{"compound": "InGaZnO₄ in the amorphous state", "system": "O atom (bonded to 1 Ga and 2 Zn at 1.86 to 1.98 Å), non-defective cell, melt-quench realization 6", "method": "HSE06 on r2SCAN geometries", "remark": "such values missed their lab check; a learned potential made the glass", "nuclear quadrupole coupling constant C_Q of ¹⁷O [MHz]": -3.41}